0.5 ML O(3-fold hollow)/Mo(110)-(2×1), Cl atom (bonded to 3 Mo of the surface) of reacted ClF3 (split into Cl (on Mo) and 3 × F (on Mo)), coverage 0.89 per nm²; r2SCAN ΔSCF on r2SCAN+rVV10 geometries (remark: its lab check passed, but had no case like this; other products may be lower); core-level Cl 2p3/2 binding energy (from the Fermi level, calibrated to one measured line): 198.69 eV
amorphous HfO2 bearing 6.7 OH groups per square nanometer, Cl atom (in Cl3Zr; bonded to Zr; one of 2 alike) of the adsorbed product of the step O-H* + ZrCl4 → O-ZrCl3* + HCl, coverage 0.84 per nm²; PBEsol ΔSCF on r2SCAN+rVV10 geometries (remark: its lab check passed, but had no case like this; one small patch, and a learned potential made the glass; the product may have lower forms); core-level Cl 2p3/2 binding energy (from the vacuum level of the adsorbate-free surface, calibrated to one measured line): 203.05 eV